Computed values

Crystal	Case	Method	Mean Au-N bond length [Å]	Shortest intermolecular F-H contact [Å]	Shortest intermolecular F-F contact [Å]	Shortest intermolecular F-C contact [Å]	Shortest intermolecular Au-Au contact [Å]
solid Au3(C5HF6N2)3 (C5HF6N2 has SMILES FC(F)(F)c1cc(C(F)(F)F)[n-]n1)	molecular crystal, space group P-1, 2 formula units per primitive cell	rev-vdW-DF2	2.006	2.36	2.64	3.04	3.89